| crystal | space group | case | theory | remark | electron work function [eV] |
|---|---|---|---|---|---|
| CoPbO6At | P312 | (11-20) face, 7.8 Å thick film | GGA-PBEsol | doubtful: the cell isn't fully relaxed | 5.9 |
| Y2ZrAs3 | I4/mmm | (110) face, 8.4 Å thick film | GGA-PBEsol | - | 3.6 |
| ScIrGa2 | - | thin (110)-oriented layer, ca. 8 Å thick, in the ordered crystal's own setting | r2SCAN meta-GGA | - | 3.5 |
| La4Pd2Sn5 | C2/m | (110) face, 4.3 Å thick film | HSE06 hybrid DFT | - | 3.6 |
| CaRhSiN | P4/nmm | (100) face, 5.8 Å thick film | GGA-PBEsol | - | 3.8 |
| In5Sn6 | C2/m | (110) face, 10.8 Å thick film | HSE06 hybrid DFT | - | 4.0 |
| VCr | Cmmm | (010) surface, 6.2 Å film | r2SCAN meta-GGA | - | 5.0 |
| Sb3Te2Se2 | C2/m | (001) surface, 14.3 Å film | r2SCAN meta-GGA | - | 4.1 |